Computed values

When single-layer α-In₂Se₃ (octahedral In down) supported on Co (0001) is calculated with r²SCAN+rVV10 with HSE06 band edges (remark: the sheet didn't stay whole; this method failed a lab check: a barrier's change between two contacts, against spectra), the E_c − E_F at the interface is -0.272 eV and the E_F − E_v at the interface is 1.81 eV.
When I4/mcm Nb5Si3(101) on R-3 ZnPtF6(01-12) is calculated with r²SCAN+rVV10, the shortest interatomic distance across the interface is 2.03 Å and the interface dipole (ID) is -2.99 eV.
We ran r2SCAN on CoSi2 on Si(001), with segregated C and found that its specific interfacial energy is 1.34 J/m^2.
When the YO₁.₂₉N₀.₁₄/single-layer WS₂ heterojunction is calculated with r2SCAN (remark: a learned potential made the glass; this method failed its lab check), the volumetric mass density of the gate dielectric is 4.941 g/cc and the electronic contribution to the insulator's dielectric constant is 4.064.
When cubic Tl₂PtCl₆ (110) with a cubic TaIr₃ (110) overlayer is calculated with r²SCAN+rVV10 (remark: this method failed a lab check: work of separation), the ideal work of separation (W_sep) is 1.59 J/m^2.
When S substituting for Si at the type-B NiSi₂(111)/Si(111) interface (1.95×10¹⁴ cm⁻²) is calculated with HSE06 (remark: a lone dopant may differ; an idealized interface; the same calculation in r2SCAN failed its lab check), the energy to transfer the dopant from the NiSi₂ interior to the interface is -1.23 eV and the change in n-type Schottky barrier height (doped − undoped) is -0.45 eV.
When I4/mmm Bi2O2Se(103) on P-4m2 AlInP2(100) [zincblende (110)] is calculated with r²SCAN+rVV10 with HSE06 band edges, the barrier height for holes going from Bi₂O₂Se to AlInP₂ is -0.21 eV.
When the hexagonal WN (101̄0)/monoclinic SrBi₂O₄ (100) interface is calculated with r²SCAN+rVV10 with HSE06 band edges (remark: this method failed a lab check: a barrier's change between two metals on one substrate), the E_c − E_F at the interface is 2.30 eV and the E_F − E_v at the interface is 1.23 eV.
When Ni3Si on AlN(0001) is calculated with r2SCAN, the specific interfacial energy is 2.31 J/m^2.
When the oP₁₀-CrB₄ (001)/orthorhombic perovskite YScO₃ (110) interface is calculated with r²SCAN+rVV10 with HSE06 band edges (remark: this method failed a lab check: a barrier's change between two metals on one substrate), the E_c − E_F at the interface is 2.72 eV and the E_F − E_v at the interface is 3.59 eV.
We ran r²SCAN+rVV10 with HSE06 band edges on the cubic ZrMo₂ (100)/cubic BaSe (100) interface (remark: this method failed a lab check: a barrier's change between two metals on one substrate) and found that its E_c − E_F at the interface is 0.31 eV and its E_F − E_v at the interface is 2.35 eV.
We ran r²SCAN+rVV10 on trigonal ZrSe₂ (0001) with an orthorhombic Cu₃Sn (100) overlayer and found that its shortest interatomic distance across the interface is 2.46 Å and its interface dipole (ID) is -0.51 eV.
When rhombohedral MoS₂ (0001) with a hexagonal YSi₂ (101̄1) overlayer is calculated with r²SCAN+rVV10 (remark: this method failed a lab check: work of separation), the ideal work of separation (W_sep) is 0.46 J/m^2.
We ran r²SCAN+rVV10 with HSE06 band edges on hexagonal Al₅C₃N (0001) grown on rhombohedral Ba₂NF (101̄4) and found that its barrier height for holes going from Al₅C₃N to Ba₂NF is -0.42 eV and its barrier height for electrons going from Ba₂NF to Al₅C₃N is 0.04 eV.
When Si (110) covered by Ni₃Si, with segregated Te is calculated with r2SCAN, the specific interfacial energy is 0.75 J/m^2.
We ran r²SCAN+rVV10 on orthorhombic As₂O₅ (100) with a hexagonal NbN (101̄0) overlayer (remark: this method failed a lab check: work of separation) and found that its ideal work of separation (W_sep) is 1.56 J/m^2.
We ran r²SCAN+rVV10 on monoclinic InGa₃N₄ (010) [wurtzite (11-20)] with a face-centered cubic Al (110) overlayer and found that its shortest interatomic distance across the interface is 1.86 Å and its interface dipole (ID) is 0.01 eV.
We ran r²SCAN+rVV10 on P63/mcm Zr5Al3C(10-10) on Ia-3 Sc2O3(110) and found that its shortest interatomic distance across the interface is 1.87 Å and its interface dipole (ID) is 2.30 eV.
We ran HSE06+SOC on In₀.₂₅Al₀.₇₅As/Ge, (110) orientation, at the in-plane lattice constant of In₀.₂₅Al₀.₇₅As (remark: this method failed a lab check: barrier for electrons) and found that its barrier height for electrons going from In₀.₂₅Al₀.₇₅As to Ge is -0.527 eV.
When Pbam Ru5Si3(010) on Fddd Sc2Se3(001) is calculated with r²SCAN+rVV10 (remark: this method failed a lab check: work of separation), the ideal work of separation (W_sep) is 2.26 J/m^2.
We ran r²SCAN with HSE06 band edges on ZnO (101̄0) covered by YPd₃ (remark: this method failed its lab check) and found that its E_c − E_F at the interface is -0.13 eV and its E_F − E_v at the interface is 2.63 eV.
We ran r²SCAN+rVV10 with HSE06 band edges on Fd-3m ZnCr2O4(110) on Pbam Bi2Al4O9(100) and found that its barrier height for holes going from ZnCr₂O₄ to Bi₂Al₄O₉ is -0.82 eV and its barrier height for electrons going from Bi₂Al₄O₉ to ZnCr₂O₄ is -0.42 eV.
When orthorhombic InGaN₂ (010) [wurtzite (10-10)] with a rhombohedral Ga₂O₃ (011̄2) overlayer is calculated with r²SCAN+rVV10, the ideal work of separation (W_sep) is 1.53 J/m^2, the shortest interatomic distance across the interface is 1.96 Å and the interface dipole (ID) is 0.21 eV.
When I4/mcm Hf2Ge(112) on Pm-3m VIr3(111) is calculated with r²SCAN+rVV10, the ideal work of separation (W_sep) is 4.53 J/m^2, the shortest interatomic distance across the interface is 2.56 Å and the contact potential difference (CPD) is -1.77 eV.